orthorhombic MgCdZnO<sub>3</sub> [Imm2, orthorhombic]; PET-MAD-S 1.6 (machine-learned potential); lowest optical phonon frequency at Γ (imaginary shown as negative) 85.65 cm^-1; average lattice thermal conductivity at 300 K 21.59 W/(m K); κ<sub>l</sub>,avg (300 K, no isotope scattering) 22.96 W/(m K)
orthorhombic HgMgSe<sub>2</sub> [Pmc2<sub>1</sub>, orthorhombic]; r2SCAN0; theoretical E<sub>g</sub> (direct) 2.456 eV
L12-ordered Au<sub>3</sub>Cu, under biaxial strain of +2% in the (110) plane, other dimensions fixed; EAM (force field); E<sub>strained</sub> − E<sub>unstrained</sub> 14.71 meV/atom; average in-plane stress (σ<sub>xx</sub> + σ<sub>yy</sub>)/2 (tensile > 0) 6.942 GPa
tetragonal RbIn<sub>2</sub>ClBr<sub>2</sub> [I4/mmm, tetragonal]; evGW@r2SCAN; theoretical VBM–CBM gap 3.3 eV
Zn3IrAu2 [P4/mmm]; LDA; N(E) within ~0.2 eV of E<sub>F</sub> 0.247 states/eV per atom
Mg2ZnCd2S2Te3 [Cm]; GGA-PBEsol; mean atomic volume 28 Å³/atom
tetragonal GaBP<sub>2</sub> [P-4m2, tetragonal], uniaxial strain ε = +0.5% along [001]; optPBE-vdW; theoretical E<sub>g</sub> (direct) 0.929 eV
GaSeI [C2/m], on the lattice of AlSeI; HSE06+D3 (remark: without LO-TO splitting); maximum zone-center phonon frequency (no LO-TO splitting) 291 cm^-1
monoclinic CuSiS<sub>3</sub> [C2/m, monoclinic]; PBEsol+SOC; N(E) within ~0.2 eV of E<sub>F</sub> 0.557 states/eV per atom; maximum site-projected spin moment 0.141 μ_B; maximum absolute m<sub>orb</sub> over all atomic sites 0.006 μ_B
tetragonal Ti<sub>4</sub>IrCu [P4/mmm, tetragonal]; LDA; N(E) within ~0.2 eV of E<sub>F</sub> 0.563 states/eV per atom
Pt2AgCu3 [P4/mmm]; HISS; mean atomic volume 14 Å³/atom
tetragonal caesium azide; GGA-PBEsol; E<sub>form</sub> -0.2 eV atom⁻¹; vs lab value: formation enthalpy -9.92 kJ/mol
Al3Co4Si4 [I-43m]; MS2; E<sub>form</sub> 0.0 eV atom⁻¹
Sr3N2 [C2/m]; r²SCAN; E<sub>form</sub> -0.6 eV atom⁻¹; vs lab value: Sr3N2 (phase not stated): formation enthalpy -391 kJ/mol (298 K)
orthorhombic BiCuO<sub>4</sub> [Cmmm, orthorhombic], +1% (001) biaxial strain; r²SCAN; N(E) within ~0.2 eV of E<sub>F</sub> 0.381 states/eV per atom; E<sub>strained</sub> − E<sub>unstrained</sub> 1.791 meV/atom; average in-plane stress (σ<sub>xx</sub> + σ<sub>yy</sub>)/2 (tensile > 0) 2.367 GPa
tetragonal Sr<sub>2</sub>Se<sub>3</sub> [I4<sub>1</sub>md, tetragonal], under 2 GPa pressure; PET-OMat-S (machine-learned potential) (remark: without LO-TO splitting); maximum zone-center phonon frequency (no LO-TO splitting) 220 cm^-1